Within PBEsol, rhombohedral Ag2Cu2Al (11-20) [R3m, rhombohedral] (7.0 Å thin film) is found to have a mean distance to the nearest neighbour of 2.530 Å, a distance between the film's outermost nuclei of 5.841 Å and a shortest distance between two atoms of 2.381 Å.
The (110) surface of RuFe [Pm-3m] (10.5 Å film) was studied in PBE, where its mean distance to the nearest neighbour equals 2.527 Å, its distance between the film's outermost nuclei equals 8.604 Å and its shortest distance between two atoms equals 2.468 Å.